ordered Ge1.5Si1.5N4 [Pm, monoclinic], -1.5% uniaxial strain along [100] | PBE | me*: 0.37 m₀